{"compound": "a-InGaZnO (In:Ga:Zn = 2:1:2)", "system": "O atom (bonded to 4 In; 3.16 Å from the defect) at interstitial H (charge +1; as a hydroxyl; nearest metals Ga at 2.3 Å, Ga at 2.5 Å, Zn at 2.7 Å, Ga at 3.3 Å and In at 3.3 Å)", "method": "r2SCAN", "remark": "such values missed their lab check; a learned potential made the glass; includes a lasting rearrangement of the glass", "¹⁷O quadrupolar coupling constant C_Q [MHz]": -1.17, "electric field gradient asymmetry parameter": 0.86}
{"compound": "a-InGaZnO (In:Ga:Zn = 5:1:6)", "system": "O atom (bonded to 3 In and 1 Zn; 3.69 Å from the defect) at an O vacancy (charge 0; the missing O was bonded to 2 In, 1 Ga and 1 Zn; nearest metals Ga at 1.6 Å, In at 1.8 Å, Zn at 2.3 Å, In at 2.7 Å and In at 3.5 Å)", "method": "HSE06 on r2SCAN geometries", "remark": "such values missed their lab check; a learned potential made the glass", "¹⁷O quadrupolar coupling constant C_Q [MHz]": 2.46}
{"compound": "a-InGaZnO (In:Ga:Zn = 1:3:6)", "system": "O atom (bonded to 1 Ga and 3 Zn; 2.75 Å from the defect) at interstitial H (charge -1; as a hydroxyl; nearest metals Ga at 2.4 Å, Zn at 2.5 Å, Zn at 2.6 Å, Zn at 2.7 Å and Ga at 2.9 Å)", "method": "LAK on r2SCAN geometries", "remark": "such values missed their lab check; a learned potential made the glass; metals trap two of the electrons, and in HSE06 such forms are almost never as stable as charge +1; includes a lasting rearrangement of the glass", "¹⁷O quadrupolar coupling constant C_Q [MHz]": -3.05}
{"compound": "InGaZnO4 in the amorphous phase", "system": "O atom (neighbours Ga at 1.86 Å (which has 4 O), Zn at 1.91 Å (4 O), Zn at 2.10 Å (5 O), Ga at 2.29 Å (5 O); 2.37 Å from the defect) at an O vacancy (charge +2; the missing O was bonded to 2 In, 1 Ga and 1 Zn; nearest metals Ga at 2.2 Å, Zn at 2.4 Å, In at 2.4 Å, In at 3.0 Å and Zn at 3.4 Å)", "method": "LAK on r2SCAN geometries", "remark": "such values missed their lab check; a learned potential made the glass", "¹⁷O quadrupolar coupling constant C_Q [MHz]": -3.06, "electric field gradient asymmetry parameter": 0.46}
{"compound": "amorphous In-Ga oxide (In:Ga = 1:5)", "system": "O atom (bonded to 1 In and 2 Ga at 1.86 to 2.25 Å), defect-free, quenched sample 1", "method": "r2SCAN", "remark": "such values missed their lab check; a learned potential made the glass", "¹⁷O quadrupolar coupling constant C_Q [MHz]": 4.00, "electric field gradient asymmetry parameter": 0.61}
{"compound": "In2O3 in the amorphous phase", "system": "O atom (bonded to 3 In; 1.81 Å from the defect) at interstitial H (charge -1; as a hydroxyl; nearest metals In at 2.6 Å, In at 2.7 Å, In at 3.0 Å, In at 3.2 Å and In at 3.2 Å)", "method": "HSE06 on r2SCAN geometries", "remark": "such values missed their lab check; a learned potential made the glass; it may ionize in a larger cell; metals trap two of the electrons, and in HSE06 such forms are almost never as stable as charge +1; includes a lasting rearrangement of the glass; the sign means little, as η is near 1", "¹⁷O quadrupolar coupling constant C_Q [MHz]": -2.68}
{"compound": "Ga2O3 in the amorphous phase", "system": "O atom (bonded to 3 Ga; 2.95 Å from the defect) at an O vacancy holding two H (charge 0; as two H on metals; the missing O was bonded to 3 Ga; nearest metals Ga at 1.7 Å, Ga at 1.9 Å, Ga at 2.1 Å, Ga at 2.9 Å and Ga at 3.2 Å)", "method": "LAK on r2SCAN geometries", "remark": "such values missed their lab check; a learned potential made the glass", "¹⁷O quadrupolar coupling constant C_Q [MHz]": 4.75}
{"compound": "amorphous In-Ga-Zn oxide (In:Ga:Zn = 10:1:1)", "system": "O atom (bonded to 4 In; 3.74 Å from the defect) at interstitial H (charge -1; as a hydroxyl; nearest metals In at 2.4 Å, In at 2.5 Å, In at 2.5 Å, In at 2.6 Å and In at 3.1 Å)", "method": "HSE06 on r2SCAN geometries", "remark": "such values missed their lab check; a learned potential made the glass; it may ionize in a larger cell; metals trap two of the electrons, and in HSE06 such forms are almost never as stable as charge +1; includes a lasting rearrangement of the glass", "¹⁷O quadrupolar coupling constant C_Q [MHz]": -2.80}
{"compound": "amorphous In-Ga-Zn oxide (In:Ga:Zn = 1:1:4)", "system": "O atom (bonded to 1 Ga and 3 Zn at 1.81 to 2.23 Å), defect-free, quenched sample 1", "method": "r2SCAN", "remark": "such values missed their lab check; a learned potential made the glass", "¹⁷O quadrupolar coupling constant C_Q [MHz]": -2.26, "electric field gradient asymmetry parameter": 0.85}
{"compound": "amorphous In-Zn-O with In:Zn = 1:2", "system": "O atom (bonded to 2 In and 2 Zn; 2.68 Å from the defect) at interstitial H (charge -1; as H on metal; nearest metals Zn at 1.6 Å, Zn at 1.8 Å, Zn at 2.3 Å, Zn at 3.1 Å and In at 3.3 Å)", "method": "r2SCAN", "remark": "such values missed their lab check; a learned potential made the glass; usually not the lowest form at this charge; includes a lasting rearrangement of the glass", "¹⁷O quadrupolar coupling constant C_Q [MHz]": 3.00, "electric field gradient asymmetry parameter": 0.51}
{"compound": "amorphous In-Ga oxide (In:Ga = 1:1)", "system": "O atom (bonded to 3 In and 1 Ga at 1.84 to 2.41 Å), defect-free, quenched sample 4", "method": "r2SCAN", "remark": "such values missed their lab check; a learned potential made the glass", "¹⁷O quadrupolar coupling constant C_Q [MHz]": -2.23, "electric field gradient asymmetry parameter": 0.81}
{"compound": "a-InGaZnO (In:Ga:Zn = 4:1:1)", "system": "O atom (bonded to 4 In at 2.12 to 2.24 Å), melt-quench model no. 3, without defects", "method": "r2SCAN with semicore states", "remark": "such values missed their lab check; a learned potential made the glass", "¹⁷O quadrupolar coupling constant C_Q [MHz]": 1.70}